ion-pair production in the gas phase (e + RuF$_{2}$ → RuF⁺ + F⁻ + e)
functional: ωB97M-V//ωB97X-D3(BJ)
remark: not checked against measurements
0 K thermochemical threshold energy: 10.02 eV

gaseous Bi(SH)2⁻, anion of: bis(sulfanyl)bismuth
functional: ωB97M-V//ωB97X-D3(BJ)
ground-state spin multiplicity (2S + 1): 1

adsorbate-free Rh(111), N atom (bonded to H and 2 Si) of intact adsorbed SiMe3(NHSiMe3), coverage 1.01 per nm²
functional: RPBE ΔSCF on r2SCAN+rVV10 geometries
remark: not checked against measurements; at best metastable, as a reacted form is lower
core-level N 1s binding-energy shift (relative to N bonded to H and 2 Si in gaseous SiMe3(NHSiMe3), after adding the adsorbate-free surface's work function): -0.82 eV

the reaction MoO2(NH3)Cl* → MoO2(NH2)Cl* + H* on Mo/N-terminated β-Mo2N(001)
functional: harmonic transition-state theory on optB88-vdW//rev-vdW-DF2
remark: the same calculation in rev-vdW-DF2 missed its lab check on barriers
log10 k$_{fwd}$ (s⁻¹) at 200 °C: 7.7
log10 k$_{fwd}$ (s⁻¹) at 300 °C: 8.4
log10 k$_{fwd}$ (s⁻¹) at 400 °C: 9.0
log10 of the reverse rate constant in s⁻¹ at 300 °C, per site at unit coverages: -1.1

H-covered InP(001)-2×2, reaction Si2H6(g) + H* → SiH3* + SiH4(g) (exchange with a surface group; the molecule's Si atom bonds to the surface group's H atom, and the rest of the molecule stays on the surface) at a surface P atom, one H on each dimer, 1.39 nm² cell
functional: HSE06-D3(BJ)//r2SCAN+rVV10
remark: its k-points omit Γ, so the gap may be too wide
slab LUMO energy relative to vacuum after the reaction step (any gaseous product removed): -3.34 eV

zinc selenide (ZnSe) (No. 216), (111) extrinsic stacking fault
functional: PBEsol on r2SCAN geometries
remark: not checked against measurements
fault energy per unit area: 19.0 mJ/m²

CH$_{2}$FCHF + H⁻ channel of DEA to gaseous CH$_{2}$FCH$_{2}$F, parent molecule: 1,2-difluoroethane
functional: CCSD(T)//ωB97X-D3(BJ)
remark: not checked against measurements
0 K thermochemical threshold energy: 3.50 eV

adsorbate-free Ir(111), F atom (bonded to C) of intact adsorbed CF, coverage 0.98 per nm²
functional: RPBE ΔSCF on r2SCAN+rVV10 geometries
remark: not checked against measurements
F 1s binding energy plus the adsorbate-free surface's work function minus the 1s binding energy of F bonded to H in gaseous HF: -3.24 eV

rutile TiO2 with 1 Hf for Ti in 8 formula units, (110) film clamped to the lattice of MoO2, space group Cm, the ideal rutile cell's axes a ≤ b, single domain at 0 K and fixed strain
functional: DFT (LDA)
remark: the same calculation in r2SCAN+rVV10 missed its lab check; for one orientation of the dopants; the cell is polar, so this may be a frozen ferroelectric's response; undoped rutile TiO2 comes out much too soft
⟨ε$_{s}$⟩: 58.7
static dielectric constant perpendicular to the film: 67.3
static ε$_{r}$ (E ∥ a): 49.9
static κ along the b axis: 49.9
ε$_{c}$(0): 76.5

cubic rocksalt (B1) Al$_{0.75}$Sc$_{0.25}$N with 4.17% indium substitution on the cation sublattice, stress-free, one quasi-random Al34Sc12In2N48 cell
functional: DFT-PBEsol
remark: the same calculation in HSE06 missed its lab check
calculated E$_{gap}$ (counting any defect levels): 1.78 eV

[AuCl(H$_{2}$O)] = [AuCl(OH)]⁻ + H⁺ in aqueous solution
functional: DLPNO-CCSD(T)/CBS//B3LYP-D4 plus ωB97M-V/SMD solvation with no outer waters and a literature proton hydration energy
remark: the same calculation in ωB97M-V/SMD missed its lab check; the method's mean absolute error on like measurements is 4.4 log units
pKa (25 °C): 6.9

outward diffusion of O at the W(110) surface, 1.8 O atoms/nm², from its most stable site 2.15 to 4.3 Å deep to that on the surface
functional: r2SCAN+rVV10 on rescaled rev-vdW-DF2 geometries
E$_{a}$ (overall, without ZPE): 0.58 eV

aqueous conversion of [ZrF(OH)3(H2O)2] (distorted octahedral, singlet) to [ZrF(OH)3(H2O)3] (pentagonal bipyramidal, singlet), balanced by liquid water
functional: LC-ωPBE-D3(BJ)/SMD//B3LYP-D4 with no outer waters
remark: not checked against measurements
standard-state Gibbs free energy change (25 °C): 35.6 kJ/mol

C$_{2}$H$_{4}$/Mo(110), clean surface, coverage 0.89 per nm², intact
functional: r2SCAN+rVV10
remark: at best metastable, as a reacted form is lower in r2SCAN+rVV10
shortest bond from adsorbate C to surface Mo: 2.18 Å
shortest bond from adsorbate H to surface Mo: 2.04 Å
largest change in carbon-carbon bond length on adsorption: 0.178 Å
largest change in C–H bond distance upon adsorption: 0.060 Å

silicon (Si), substitutional Al next to Ni in an interstitial position, charge 0, spin 1/2, about Cs symmetry, nucleus: Si with 1 Ni at 2.31 Å, 3 Si at 2.34 to 2.37 Å and 1 Al at 2.56 Å, 2.31 Å from the atom with the most spin, mean of 2 alike
functional: DFT-HSE06
integrated spin magnetization in the atom's Voronoi volume: 0.075 electrons
s-orbital spin population in the atom's PAW sphere: 0.001 electrons
spin-up minus spin-down p occupation in the atom's PAW sphere: 0.028 electrons

gas-phase reaction HCl + Si(O)(OSiH3)2 → SiCl(OH)(OSiH3)2, second reactant: a molecular model of a silanone, which is an Si=O; surface modeled: silica
functional: collision theory for hard spheres 5 Å across
remark: not checked against measurements; no saddle was found, and the real rate may be far lower
log10 k$_{∞}$ at 100 °C (upper limit, k$_{∞}$ in cm³ molecule⁻¹ s⁻¹): -9.4
log10 k$_{∞}$ at 200 °C (upper limit, k$_{∞}$ in cm³ molecule⁻¹ s⁻¹): -9.3
log10 k$_{∞}$ at 300 °C (upper limit, k$_{∞}$ in cm³ molecule⁻¹ s⁻¹): -9.3
log10 k$_{∞}$ at 400 °C (upper limit, k$_{∞}$ in cm³ molecule⁻¹ s⁻¹): -9.3

amorphous HfO$_{2}$ surface bearing 6.7 OH groups per nm², H2 adsorbed on a full inhibitor layer of trimethoxy(propyl)silane (bound by Si(nPr)(OMe)3 + H* → SiC5H13O2* + CH4O; 2.5 per nm²), 1.19 nm² cell
functional: ωB97M-V//r2SCAN+rVV10
remark: r2SCAN+rVV10 missed its lab check on layers' densities and losses; one patch of a glass that a learned potential made; the reference surface relaxed to a lower form
molecular E$_{ads}$, negative for exothermic adsorption: -0.06 eV

OH* → H* + O* on Ru(10-15)
functional: r2SCAN+rVV10//rev-vdW-DF2
remark: not checked against measurements
Δ$_{r}$E for separately adsorbed species: -0.43 eV

bare Cu(111), reaction Hf(NMe2)4 → C8H23HfN4* + H* (by C-H scission; Hf(NMe2)4 = tetrakis(dimethylamido)hafnium) at a full inhibitor layer of 1-octanethiol (bound by OctSH → C8H17S* + ½ H2; 6.1 per nm²), less one molecule per cell,, 1.48 nm² cell, gas at 10 Pa
functional: transition-state theory on optB88-vdW//r2SCAN+rVV10
remark: not checked against measurements; from a constrained structure, not a true saddle; with estimated vibrations
Arrhenius activation energy of the surface reaction starting from the adsorbed state at 250 °C: 4.84 eV
log10[k(250 °C)/s⁻¹] for the adsorbed precursor state reacting: -36.7
log10 of the fraction of impinging molecules that react at 250 °C: -49.0

non-crystalline InGaZnO$_{4}$, O atom (bonded to 1 In and 2 Zn; 1.66 Å from the defect) at an O vacancy (charge +2; the missing O was bonded to 1 In, 1 Ga and 1 Zn; nearest metals In at 1.7 Å, Zn at 2.1 Å, Zn at 3.0 Å, Ga at 3.1 Å and Ga at 3.4 Å)
functional: LAK on r2SCAN geometries
remark: such values missed their lab check; a learned potential made the glass; includes a lasting rearrangement of the glass
¹⁷O quadrupolar coupling constant C_Q: -5.41 MHz

diffusion of the interstitial H along the Σ3 (112)[1-10] symmetric tilt grain boundary in rock-salt TiN
functional: DFT-r2SCAN
remark: not checked against measurements
ΔE$_{seg}$ (reference: same defect in bulk TiN, negative = segregation favored): -2.79 eV

Al(NMe2)3 adsorbed on α-cristobalite SiO2(101) with 4.9 single silanols per nm², coverage 0.61 per nm², intact
functional: ωB97M-V//r2SCAN+rVV10
remark: the same calculation in r2SCAN+rVV10 missed its lab check; counts from the monomer, though the vapour can be largely dimers; at best metastable, as a reacted form is lower in r2SCAN+rVV10
adsorption energy E$_{ads}$ (negative = exothermic): -1.48 eV

gaseous Sn(vinyl)4, name: tetravinyltin
functional: binary-encounter-Bethe (BEB) theory on Hartree-Fock orbitals with an ωB97M-V threshold
remark: not checked against measurements
σ$_{max}$ (total electron-impact ionization): 23.4 Å²
electron ionization (EI) cross-section peak energy: 69 eV

isolated neutral Na–V diatomic system, lowest electronic state found, relative to the separate atoms
functional: scalar-relativistic MP2
remark: not checked against measurements
interaction energy at a separation of 0.45 Å: 763.8 eV
interaction energy at a separation of 0.5 Å: 551.9 eV
interaction energy at a separation of 0.6 Å: 309.2 eV
interaction energy at a separation of 0.7 Å: 189.9 eV
interaction energy at a separation of 0.8 Å: 125.7 eV
interaction energy at a separation of 0.9 Å: 85.97 eV

bare AlN(10-10), band of the Mo-O stretch of O bonded to Al and Mo (mixed with the Al-O stretch of O bonded to Al and Mo; one mode per cell) at the reacting site after the step MoO2Cl2 → MoO2Cl* + Cl*, 0.9 nm² cell
functional: r2SCAN+rVV10
remark: the product may have lower forms
harmonic vibrational frequency: 801 1/cm

gas-phase reaction GaPh3 → GaPh2 + Ph
functional: a collision-limit estimate on r2SCAN-D4//PBE0-D3(BJ)
remark: not checked against measurements
log10(k∞,max/s⁻¹) at 200 °C: -16.9
log10(k∞,max/s⁻¹) at 300 °C: -10.3
log10(k∞,max/s⁻¹) at 400 °C: -5.7

As substituting for one Co atom at a depth of 2.1 Å in Al/Co-terminated CoAl(110)
functional: BEEF-vdW on rescaled rev-vdW-DF2 geometries
remark: the same calculation in rev-vdW-DF2 missed its lab check on pure metals; metastable, as a structure with a displaced host atom lies over 1 eV lower
As-for-Co substitutional energy with μ(As) = E(AsH$_{3}$, gas) − (3/2)E(H$_{2}$, gas) and μ(Co) = E(FM bulk Co) per atom: 1.34 eV
seg. energy (ref. like site at depth 4.1 Å, negative favors this site): -1.03 eV

gas-phase release of a singly charged hydrogen cation from SiH(NH$_{2}$)⁺ to form Si(NH$_{2}$)
functional: ωB97M-V//ωB97X-D3(BJ)
remark: not checked against measurements
E$_{diss}$ at 0 K: 8.22 eV

beta-Si3N4 (P63/m), vacancy of N next to interstitial H, charge -3, Cs symmetry
functional: RPBE at r2SCAN's lattice
H-Si bond distance at the defect site: 1.581 Å

vanadium aluminum carbide (V$_{2}$AlC) (No. 194), Si replacing Al
functional: optB86b-vdW on r2SCAN geometries
remark: not checked against measurements
dissolution energy of Si with elemental bulk Si and Al as reference states: -0.07 eV

an isolated pair of neutral P and Pd atoms, lowest electronic state found, classical scattering by the repulsive part of the potential, by centre-of-mass energy
functional: scalar-relativistic r2SCAN
remark: not checked against measurements
σ$_{m}$ at 100 eV: 3.60 Å²
σ$_{m}$ at 300 eV: 2.30 Å²
σ$_{m}$ at 1000 eV: 1.19 Å²
σ$_{m}$ at 3000 eV: 0.575 Å²

non-crystalline In–Ga–Zn oxide with [In]:[Ga]:[Zn] = 4:2:3, H atom (neighbours Zn at 1.75 Å (which has 3 O), In at 1.96 Å (3 O); nearest O at 2.61 and 2.67 Å) at an O vacancy holding one H (charge 0; as H on metal; the missing O was bonded to 2 In and 1 Zn; nearest metals In at 1.8 Å, Zn at 2.0 Å, In at 2.2 Å, In at 3.5 Å and Ga at 3.5 Å)
functional: HSE06 on r2SCAN geometries
remark: a learned potential made the glass; it may ionize in a larger cell; this form is never the stable one in HSE06
s-orbital spin population in the atom's PAW sphere: 0.096 electrons